First-principles data

parallel bilayer of Bi2SeTe2 in AbCaB AbCaB stacking, stacking written from the bottom layer up, anion sites capitalized | rev-vdW-DF2 (remark: not checked against measurements) | absolute VBM position (referenced to the vacuum above) -5.385 eV | vacuum-aligned CBM (top-side vacuum reference) -4.766 eV
amorphous Ga-Zn oxide (Ga:Zn = 2:1), H atom (neighbours Ga at 1.55 Å (which has 3 O); nearest O at 2.54 and 2.67 Å) at interstitial H (charge -1; as H on metal; nearest metals Ga at 1.5 Å, Zn at 2.4 Å, Ga at 2.5 Å, Ga at 2.9 Å and Ga at 3.3 Å) | LAK on r2SCAN geometries (remark: such values missed their lab check, which had only other elements; a learned potential made the glass; usually not the lowest form at this charge) | ²H quadrupole coupling C_Q (eQV_zz/h) 0.082 MHz | asymmetry parameter η of the electric field gradient tensor 0.04
hexagonal Ti3SiC2 (titanium carbosilicide) (#194), Cd-for-Si substitution | optB86b-vdW on r2SCAN geometries (remark: not checked against measurements) | defect formation energy of dissolved Cd, chemical potentials fixed by bulk Cd and bulk Si 1.43 eV
the gas-phase ligand exchange Cu(dmap)2 + AlCl3 → Cu(dmap)Cl + Al(dmap)Cl2, dmap: 1-dimethylamino-2-propoxide | transition-state theory with Eckart tunneling on PBE0-D3(BJ)//ωB97X-D3(BJ) (remark: not checked against measurements; in ωB97M-V at 300 °C it's limited by collisions, so only an upper bound; overstated, as the saddle lies below the reactants; the pair may be trapped as a complex) | log10 rate constant (cm3 molecule-1 s-1, 100 °C, high-P limit) -9.6 | log10 rate constant (cm3 molecule-1 s-1, 200 °C, high-P limit) -9.6 | log10 rate constant (cm3 molecule-1 s-1, 300 °C, high-P limit) -9.5 | log10 rate constant (cm3 molecule-1 s-1, 400 °C, high-P limit) -9.5
tetragonal (P42/nmc) Hf0.5Zr0.5O2 with Pr on 18.8% of the cation sites and compensating vacancies on 4.69% of the O sites, stress-free, one quasi-random Hf13Zr13Pr6O61 cell | DFT-r2SCAN (remark: not checked against measurements; the tetragonal cell is distorted, and is tetragonal only on average; nearer to cubic than to tetragonal) | smallest of the three pseudocubic lattice parameters 5.182 angstrom | intermediate edge length of the pseudocubic cell 5.193 angstrom | maximum pseudocubic lattice parameter 5.216 angstrom
uncovered (111) face of palladium, C atom (bonded to H and 2 C, and to Pd of the surface) of intact adsorbed hexafluoroacetylacetone (enol), 0.95 nm⁻² coverage | r2SCAN ΔSCF on r2SCAN+rVV10 geometries (remark: not checked against measurements) | core-level C 1s binding-energy shift (relative to C bonded to H and 2 C in gaseous Hhfac, after adding the adsorbate-free surface's work function) -2.23 eV | initial-state part of the C 1s shift (relative to C bonded to H and 2 C in gaseous Hhfac, after adding the adsorbate-free surface's work function) 0.91 eV | final-state (screening) part of the C 1s shift (relative to C bonded to H and 2 C in gaseous Hhfac, after adding the adsorbate-free surface's work function) -3.14 eV
near-interface O interstitial in the m-HfO2(001)/a-SiO2 stack, 6.3 Å into the monoclinic HfO2 from interface 1, bonded to 3 Hf + 1 O at charge +2, bonded to 3 Hf at charge -2 | HISS (remark: one site in one model; a metastable level in HSE06; the defect moves or rebonds away from this site; its depth differs with its charge; the same calculation in HSE06 missed its lab check) | Fermi level above the monoclinic HfO2 VBM at which charge states -1 and -2 have equal formation energy 2.46 eV
phosphorus at the coincidence-site-lattice interface between copper (111) and tantalum-terminated rock-salt TaN(111), 1 solute per 0.72 nm², 13:9 surface unit cell match, twist angle 13.9°, TaN strain -2.3% and -2.3% | RPBE (remark: the same calculation in r2SCAN missed its lab check; an idealized interface, with no sites tried inside the TaN; the partner has distorted; the conductor would break within itself first) | solute-induced change in the work of separation per solute atom in the Rice-Wang model, solute on the Cu side after fracture (negative = embrittling) 0.31 eV
gaseous Si(NsBu2), name: (di-sec-butylamido)silicon | binary-encounter-Bethe (BEB) theory on G0W0 levels//ωB97X-D3(BJ) (remark: not checked against measurements) | total electron impact ionisation cross-section at 8 eV 0.523 Å² | total electron impact ionisation cross-section at 10 eV 1.25 Å² | total electron impact ionisation cross-section at 12 eV 2.32 Å² | total electron impact ionisation cross-section at 15 eV 5.46 Å² | total electron impact ionisation cross-section at 20 eV 12.2 Å² | total electron impact ionisation cross-section at 30 eV 21.6 Å²
rock-salt Zn0.67Mg0.33O with 4.17% Ge substitution and 4.17% compensating cation vacancies (both per cation site), relaxed lattice parameters and positions (zero stress), one Zn28Mg16Ge2O48 SQS, no configurational averaging | r2SCAN+rVV10 (remark: this method missed its lab check) | ΔE vs. wurtzite (B4) -43.7 meV per formula unit
AlN(10-10) surface with each top-layer Al capped by one OH and each top-layer N by one H, band of the bend of NH bonded to three Al (mixed with the bend of OH bonded to Al and Mo; the 2nd highest in wavenumber of 3 such; 2 modes per cell) at the reacting site after the step O-H* + MoO2Cl2 → O-MoO2Cl* + HCl, 0.9 nm² per periodic cell | rev-vdW-DF2 (remark: the product may have lower forms) | mean harmonic wavenumber weighted by IR intensity 931 cm-1
one-electron aqueous reduction converting [WO2F2(OH)(H2O)]⁻ into [WOF2(OH)3]²⁻ | r2SCAN-D4/SMD//B3LYP-D4 with 12 explicit outer waters (remark: the method's mean absolute error on like measurements is 0.30 V) | standard electrode potential relative to the standard hydrogen electrode (SHE) -1.04 V
polar o-ZrO2 with 12.5% of the cations replaced by Sc and 3.12% of the O sites left vacant as compensation, coherent with the (001) plane of the polar phase at -2% biaxial strain, in its own most stable orientation, one SQS supercell (Zr28Sc4O62) | DFT-PBEsol (remark: not checked against measurements) | calculated bandgap (counting any defect levels) 3.61 eV
bilayer GaSe-type Ga2SeTe, AbbA BaaB stacking, top layer flipped relative to the bottom one so that Te faces Te, top layer Te-Ga-Ga-Se from the bottom, stacking written from the bottom layer up, anion sites capitalized | r2SCAN+rVV10 (remark: not checked against measurements) | VBM energy at 0.19 of the way from Γ to K, with the vacuum level above the slab set to zero -5.645 eV | fraction of the VBM state localized on layer 1 from the bottom 50 % | fraction of the VBM state localized on layer 2 from the bottom 50 % | conduction band minimum at Γ relative to the top vacuum level -4.123 eV | wavefunction weight on layer 1 from the bottom at the conduction band edge Ec 50 % | wavefunction weight on layer 2 from the bottom at the conduction band edge Ec 50 %
diamond-cubic Ge (Fd-3m), Ru on Ge's site, at the measured lattice, charge -1, spin 1/2, about C3v symmetry, nucleus: Ge with 4 Ge at 2.45 Å, 6.23 Å from the atom with the most spin, mean of 3 alike | DFT-HSE06 (remark: sensitive to the k-mesh; rough, as it's sensitive to the k-mesh; the isotropic part lacks core polarization) | ⁷³Ge A-tensor principal component with the smallest absolute value -19.0 MHz | ⁷³Ge principal hyperfine coupling constant of intermediate magnitude -19.2 MHz | largest-magnitude principal value of the ⁷³Ge hyperfine tensor -21.8 MHz
Ba/Nb co-doped orthorhombic Pbcn HfO2 with 3.12% Ba and 6.25% Nb on the cation sites, relaxed lattice parameters and positions (zero stress), one Hf29Nb2BaO64 SQS, no configurational averaging | HSE06 on r2SCAN+rVV10 geometries (remark: not checked against measurements) | energy relative to the polar orthorhombic Pca2_1 phase -19.3 meV per formula unit
Si2N2O (Cmc21), N on O's site next to O on N's site, charge -1, spin 1/2, about C1 symmetry, nucleus: Si with 1 O at 1.61 Å and 2 N at 1.75 Å, with the most spin | DFT-HSE06 (remark: this charge is never the stable one; the isotropic part lacks core polarization) | ²⁹Si isotropic hyperfine coupling constant -955 MHz | axial component b of the ²⁹Si hyperfine tensor (A∥ = a + 2b) -60.0 MHz
reaction HCl* → Cl* + H* on Ni-terminated δ-Ni2Si(100) (axes b < a < c) precovered with 3.8 SiCl per nm², slab cell with a surface area of 1.05 nm² | rev-vdW-DF2 | transition-state Cl–H bond length for the bond being broken 1.47 angstrom | abs(ν_imag) at the TS, rigid slab 72 cm-1 | Bader charge on the adsorbate in the transition state (net) -0.13 e | zero-point energy correction to the forward activation energy -0.09 eV
ordered Hf0.5Zr0.5O2 (#2), As-for-O substitution, at the 2i position of the ordered alloy, a site surrounded by 1 Hf, 2 Zr and 1 O atoms at 2.20 Å on average | DFT-HSE06 (remark: an unsure finite-size correction; the host's gap may be too narrow; not checked against measurements) | transition level ε(7+/5+) measured from the VBM 1.17 eV | transition level ε(7+/5+) measured down from the CBM 4.28 eV
Sb at the (530)[001] Σ17 symmetric tilt GB in bcc Mo, solute swapped for a Mo atom 2.6 Å from the plane of the boundary, one per 0.87 nm² of boundary area | DFT-r2SCAN (remark: this method missed its lab check) | segregation energy relative to a substitutional site in bulk Mo (negative = favorable segregation) -0.16 eV
MoS2 (moly disulfide), recoiling Mo atom, 2H polytype, 6-fold S-coordinated, 150-atom supercell at 0 K, r2SCAN+rVV10 lattice constants, recoil ~3° off a bond axis, pointing away from that neighbour, 42° from the nearest bond direction, 47° from the c axis, impact parameter 1.3 Å to the S atom 3.8 Å ahead, single trajectory at a 27.1 eV recoil | r2SCAN molecular dynamics | displacement of the primary knock-on atom from its lattice site at 70.64 fs 3.03 angstrom | displacement of the primary knock-on atom from its lattice site at 102.08 fs 3.89 angstrom | displacement of the primary knock-on atom from its lattice site at 153.01 fs 4.59 angstrom | displacement of the primary knock-on atom from its lattice site at 230.19 fs 3.98 angstrom | displacement of the primary knock-on atom from its lattice site at 340.29 fs 2.70 angstrom | displacement of the primary knock-on atom from its lattice site at 509.79 fs 3.32 angstrom
tetragonal SrTiO3 (I4/mcm), Mg on Ti's site next to interstitial H, charge -1, Cs symmetry, local vibrational mode: the highest of 3, mainly a stretch of O-H | RPBE at r2SCAN's lattice (remark: the perfect host has unstable modes in r2SCAN; rough, as the stretch pulls hard on its neighbours) | harmonic vibrational frequency 3404 cm-1
hexagonal intermetallic Al3Y (#194), randomly placed Al atoms on Y sites, Y-site fraction 25%, overall site fraction 6.2/100 | r2SCAN on PBEsol geometries | Fermi-level DOS per atom 0.34 states/(eV atom)
wurtzite GaN with Sr on 4.17% of the cation sites and Ge on 4.17% of the cation sites, stress-free, one quasi-random Ga44Sr2Ge2N48 cell, lowest unconstrained path found for polarization reversal in 48 formula units | DFT (LDA) (remark: not checked against measurements) | ferroelectric switching barrier 108.6 meV per formula unit